Calculated properties

With r2SCAN, we obtain for GaTaO3 (space group C2/m) a crystal density of 5.79 g/cc, a ΔE vs. competing phases of 171 meV atom⁻¹ and a crystal binding energy relative to isolated atoms of 6.21 eV/atom.